Within DFT (r2SCAN), Al$_6$AsGa$_2$N$_6$P in Cm, monoclinic (+1% axial strain in the [100] direction) is found to have a lattice constant a of 10.80 Å, a lattice constant b of 6.605 Å, a lattice constant c of 7.905 Å, a density of 3.923 g/cm³, a mean distance to the nearest neighbour of 1.963 Å and a shortest distance from P to its first shell of neighbours of 2.229 Å.
Within DFT (r2SCAN), Ta4Nb7 in P-1 (at 3 GPa) is found to have a lattice constant a of 2.854 Å, a lattice constant b of 7.152 Å, a lattice constant c of 9.720 Å, a density of 11.68 g/cm³, a mean distance to the nearest neighbour of 2.824 Å and a shortest distance from Ta to its first shell of neighbours of 2.828 Å.